r²SCAN gives an O atom (bonded to 1 In and 3 Zn; 3.07 Å from the defect) at an O vacancy holding one H (charge +1; as H on metal; the missing O was bonded to 1 In and 3 Zn; nearest metals Zn at 1.8 Å, In at 2.1 Å, Zn at 2.3 Å, Zn at 2.5 Å and Zn at 3.6 Å) in amorphous multicomponent oxide with In, Ga and Zn cations in a mole ratio of 1:1:2 (remark: not checked against measurements; a learned potential made the glass; without the cell's charged background, about 0.2 eV higher per unit of positive charge; with the core hole its sign may differ) an initial-state O 1s binding-energy shift (relative to its element's mean in the defect-free film) of 0.37 eV and an initial-state O 1s binding-energy shift (relative to the same atom without the defect) of 0.31 eV.
r²SCAN gives an O atom (bonded to 2 In and 1 Ga; 2.59 Å from the defect) at interstitial H (charge -1; as a hydroxyl; nearest metals Ga at 2.4 Å, In at 2.5 Å, Zn at 2.5 Å, In at 2.8 Å and In at 2.8 Å) in InGaZnO₄ quenched into the amorphous state at 270 K ps⁻¹ (remark: not checked against measurements; a learned potential made the glass; metals trap two of the electrons, and in HSE06 such forms are almost never as stable as charge +1; includes a lasting rearrangement of the glass; without the cell's charged background, about 0.2 eV higher per unit of positive charge; with the core hole its sign may differ) an initial-state O 1s binding-energy shift (relative to its element's mean in the defect-free film) of 0.20 eV and an initial-state O 1s binding-energy shift (relative to the same atom without the defect) of -0.27 eV.